Computed values

| compound | space group | functional | result |
|---|---|---|---|
| LaPd₈Ga₄ | I4/mmm | r2SCAN meta-GGA | mean Bader charge (La) 1.64 e; mean Bader charge (Pd) -0.43 e; mean Bader charge (Ga) 0.45 e |
| La3TeS2 | P-3m1 | r2SCAN+rVV10 | colour CIELAB (L*) 53; colour CIELAB (a*) 26; colour CIELAB (b*) 9; colour CIELAB (C*) 27 |
| Ta₂Mn | I4/mmm | r2SCAN meta-GGA | shear modulus 111 GPa; Young's modulus 287 GPa; Poisson ratio 0.30; density 14.9 g/cm³; hydrostatic bulk modulus 236 GPa; universal anisotropy index 0.16 |
| C6H10BF4N3O2 | P21 | HSE06 hybrid DFT | computed least direct gap 5.97 eV; computed band gap with spin-orbit coupling 5.97 eV |
| Cu₂CoBr₆ | Ibam | r2SCAN+U+rVV10 | nearest neighbours (Cu–Br) 2.37 Å; nearest neighbours (Co–Br) 2.43 Å |
| YMgAl | P-62m | r2SCAN meta-GGA | absorption of a small sphere in water (400 to 700 nm) 16 μm²/μm³; absorption of a small sphere in water (700 to 1350 nm) 3.4 μm²/μm³ |
| MgSe | I4/m | r2SCAN+rVV10 | hole mass (in the ab plane) 2.9 m_e; hole mass (along c) 0.86 m_e |
| Ti₂O | Cmcm | r2SCAN meta-GGA | reflectance (450 nm) 53 %; reflectance (550 nm) 53 %; reflectance (633 nm) 55 %; reflectance (650 nm) 55 % |
| La₁₃Zn₂ | P1̄ | r2SCAN meta-GGA | resistivity times mean free path along worst axis 42.5 ×10⁻¹⁶ Ω m² |
| HoGa₃ | R3̄m | r2SCAN meta-GGA | interband ε2 (0.5 eV) 113; interband ε2 (0.75 eV) 83; interband ε2 (1 eV) 54; interband ε2 (1.25 eV) 54; interband ε2 (1.5 eV) 49; interband ε2 (2 eV) 34 |
| SmYGeBr₂ | P3m1 | r2SCAN+rVV10 | nearest neighbours (Y–Ge) 2.88 Å; nearest neighbours (Sm–Ge) 2.91 Å; nearest neighbours (Y–Br) 2.96 Å; nearest neighbours (Sm–Br) 3.00 Å |
| CsRbCuF₆ | C2 | r2SCAN meta-GGA | hole mass (along [101]) 4.9 m_e |
| ZrPt₅ | Cmmm | r2SCAN meta-GGA | interband ε2 (0.5 eV) 101; interband ε2 (0.75 eV) 47; interband ε2 (1 eV) 32; interband ε2 (1.25 eV) 23; interband ε2 (1.5 eV) 24; interband ε2 (2 eV) 29 |
| CrNi₉Ge₂ | P4/mmm | r2SCAN meta-GGA | absorption of a small sphere in water (400 to 700 nm) 14 μm²/μm³; absorption of a small sphere in water (700 to 1350 nm) 2.7 μm²/μm³ |
| Mg4Pt15In | P4/mmm | r2SCAN meta-GGA | colour CIELAB (L*) 85; colour CIELAB (a*) -4; colour CIELAB (b*) 0.00; colour CIELAB (C*) 4 |
| Nb₄GaAlC₂ | P6̄m2 | r2SCAN meta-GGA | reflectance (450 nm) 46 %; reflectance (550 nm) 46 %; reflectance (633 nm) 46 %; reflectance (650 nm) 47 % |
| C₂₄H₄₆Cl₂P₂Pt | P1̄ | r2SCAN+rVV10 | mean Bader basin volume (Pt) 22.9 Å³; mean Bader basin volume (C) 8.6 Å³; mean Bader basin volume (P) 9.4 Å³; mean Bader basin volume (H) 6.6 Å³; mean Bader basin volume (Cl) 31.1 Å³ |
| BaMoAsO6 | P312 | r2SCAN+U | shear modulus 41.6 GPa; Young's modulus 110 GPa; Poisson ratio 0.32; density 5.13 g/cm³; hydrostatic bulk modulus 91.2 GPa; universal anisotropy index 2.0 |
| Fr₂HgI₂Cl₂ | P2₁/m | r2SCAN+rVV10 | mean Bader charge (Fr) 0.86 e; mean Bader charge (Hg) 0.57 e; mean Bader charge (I) -0.44 e; mean Bader charge (Cl) -0.70 e |
| FeGa₂O₄ | I4₁/amd | r2SCAN+U | computed least direct gap 1.59 eV |
| Fe₃AsN | I4/mcm | r2SCAN meta-GGA | electrons per atom (filled shells, N 2p) 4.4; band centre from the Fermi level (filled shells, N 2p) -5.89 eV |
| Sr₂AgAu₆Zn | C2/m | r2SCAN meta-GGA | states at the Fermi level 0.35 per eV per atom |
| Hf₂ZrCo₃ | P4/mmm | r2SCAN meta-GGA | computed band gap with spin-orbit coupling 0.00 eV |
| C₄H₈B₈N₂ | C2/c | r2SCAN+rVV10 | nearest neighbours (C–N) 1.15 Å; nearest neighbours (H–B) 1.18 Å; nearest neighbours (C–C) 1.42 Å |
| NiAsS | P2₁/c | HSE06 hybrid DFT | sizes of the largest moments within atomic spheres (Ni) 0.94 μB |
| Ti₄MoRu₃ | P4/mmm | r2SCAN meta-GGA | field gradient Vzz (Mo) 3.50 ×10²¹ V/m²; field gradient's asymmetry (Mo) 0.00; quadrupole coupling size (Mo) 1.86 MHz; highest NQR line (Mo) 0.558 MHz |
| V₅CrGa₂ | P4̄m2 | r2SCAN meta-GGA | nearest neighbours (V–V) 2.37 Å; nearest neighbours (V–Cr) 2.41 Å; nearest neighbours (V–Ga) 2.68 Å |
| SrPd₅Si₂ | Immm | r2SCAN meta-GGA | mean Bader basin volume (Sr) 17.9 Å³; mean Bader basin volume (Pd) 18.9 Å³; mean Bader basin volume (Si) 12.5 Å³ |
| Ca₂Co₂Rh₂IrB₄ | Fmmm | r2SCAN meta-GGA | interband ε2 (0.5 eV) 15; interband ε2 (0.75 eV) 25; interband ε2 (1 eV) 25; interband ε2 (1.25 eV) 27; interband ε2 (1.5 eV) 26; interband ε2 (2 eV) 14 |
| margarosanite (Ca₂PbSi₃O₉) | - | r2SCAN meta-GGA | formation energy -2.98 eV/atom |
| CsPuSbO₆ | Imma | HSE06 hybrid DFT | computed least direct gap 2.47 eV |
| InPaV₂O₈ | I4̄ | r2SCAN shifted to the HSE06 gap | refractive index at long wavelengths 2.41; electronic permittivity 5.79; refractive index at 589 nm 2.67; birefringence at long wavelengths 0.079; birefringence at 589 nm 0.069; onset of direct absorption at 1 per μm 2.40 eV |